DFT results

optB86b-vdW on r2SCAN geometries run on Ru2Al3 (space group I4/mmm, #139), Si diffusion by exchange with a vacancy, Si_Ru + V_Ru start, lowest-energy pair with Si on the Al site, rich limits from the elemental phases or spontaneous vacancy formation, competing phases ignored (remark: the same calculation in r2SCAN missed its lab check; may not be converged with the cell's size; an upper bound; diffusion in real samples may be far faster) finished: activation energy of diffusion with equilibrium vacancies (Ru-rich) = 4.38 eV, activation energy of diffusion with equilibrium vacancies (Al-rich) = 2.71 eV